Computed values

slab of GaN(0001) passivated with OH on ¾ of its uppermost Ga atoms and H₂O on the remaining ¼, at an added HCl coverage of 5.7 per nm², surface unit cell of 1.05 nm² by RPBE//r2SCAN+rVV10 (remark: a rebuilt layer, which a real surface needn't reach; the polar slab has an unscreened field; the starting surface has a lower form) -> change in the vacuum level from the unmodified surface, with potentials aligned deep in the slab 1.38 eV
Br-exchanged Ge(111):H (one H per top Ge atom) with 0.8 H per nm² converted to Br, surface unit cell of 1.25 nm² by HSE06//r2SCAN+rVV10 (remark: r2SCAN+rVV10 missed its lab check on level shifts) -> change in the vacuum level from the unmodified surface, with potentials aligned deep in the slab 0.31 eV
hydroxylated monoclinic ZrO2(001), with 7.5 bridging OH per nm², after adsorbing 7.5 HCl per nm², 1.07 nm² cell by RPBE//r2SCAN+rVV10 (remark: a rebuilt layer, which a real surface needn't reach) -> change in the vacuum level from the unmodified surface, with potentials aligned deep in the slab 1.27 eV
initially bare monoclinic WO₃ (001) surface at a HBr coverage of 3.7 nm⁻², surface unit cell of 1.08 nm² by HSE06//r2SCAN+rVV10 -> change in the vacuum level from the unmodified surface, with potentials aligned deep in the slab 0.51 eV
reconstructed (101) surface of α-cristobalite SiO₂ with NH₂, with 0.6 HCl per nm² adsorbed, surface unit cell of 1.63 nm² by HSE06//r2SCAN+rVV10 (remark: the surface is metastable, as it has a lower form) -> change in the vacuum level from the unmodified surface, with potentials aligned deep in the slab 1.02 eV
tetragonal SrTiO₃(001) with SrO termination, initially bare, after exchange of 2.5 O/nm², each for 2 F, surface unit cell of 1.21 nm² by rev-vdW-DF2//r2SCAN+rVV10 -> change in the vacuum level from the unmodified surface, with potentials aligned deep in the slab 1.81 eV
O-covered InP(110) at a coverage of 0.7 O atoms/nm², starting from the clean surface, surface unit cell of 1.47 nm² by HSE06//r2SCAN+rVV10 (remark: r2SCAN+rVV10 missed its lab check on level shifts; this coverage is unstable against its neighbours, or a lower structure was missed) -> change in the vacuum level from the unmodified surface, with potentials aligned deep in the slab 0.27 eV
initially clean anatase TiO₂(101) after adsorption of 7.8 HCl/nm², surface unit cell of 1.16 nm² by HSE06//r2SCAN+rVV10 (remark: a rebuilt layer, which a real surface needn't reach) -> change in the vacuum level from the unmodified surface, with potentials aligned deep in the slab 1.05 eV